DFT results

Task: estimate the CHGNet 0.3.0 (machine-learned potential) result for monoclinic BaNi$_{2}$As$_{2}$ (C2/m, #12) (+1% biaxial strain in the (001) plane).
Answer: cell volume per atom 21 Å^3/atom

Task: estimate the PBE result for orthorhombic Ti$_{2}$W$_{3}$ (Fmmm, #69) (-1.5% biaxial strain in the (010) plane).
Answer: cell volume per atom 16 Å^3/atom

Q: What does PBE give for Cu2InGaSe4 (I-4)?
A: The cell volume per atom is 24 Å^3/atom.

Task: estimate the PET-OMat-S (machine-learned potential) result for La2CoIn5Ga5 (I-4m2).
Answer: cell volume per atom 24 Å^3/atom